DFT results

r2SCAN predicts that Cr6 Zr7 (No. 166) (on the lattice of Ta7Cr6) has a density of states N(E) averaged over approximately E_F ± 0.4 eV of 0.994 states/eV per atom.